DFT results

compound, space group, theory, result
Al3Zr3Si2, "P-62m, No. 189", DFT-r2SCAN, quadrupole coupling size (Al) 4.88 MHz; highest NQR line (Al) 1.45 MHz; field gradient Vzz (Si) -1.53 ×10²¹ V/m²; field gradient's asymmetry (Si) 0.00
In2Pd3Ba, "Cmcm, No. 63", DFT-r2SCAN, quadrupole coupling size (In) 93.4 MHz; highest NQR line (In) 15.4 MHz
Mo3Co3N, Fd-3m, DFT-r2SCAN, mean Bader basin volume (Mo) 13.8 Å³; mean Bader basin volume (Co) 11.2 Å³; mean Bader basin volume (N) 8.6 Å³
ScCuFrF6, "Imma, No. 74", DFT-r2SCAN, volume 16.7 Å³/atom